DFT results

[r2SCAN+rVV10] rhombohedral Ba2PI (R3m): heat of formation = -1.7 eV per atom
[r2SCAN] LaCu2Al3 (P6/mmm): heat of formation = -0.5 eV per atom